Simulation summary

EV93 gives the (11$\bar{2}$0) facet of trigonal SrIrGaO$_6$ (No. 149) (10.3 Å film) (remark: doubtful: the gap is so narrow that the bands may be crossed or inverted) a calculated smallest direct gap of 0.122 eV.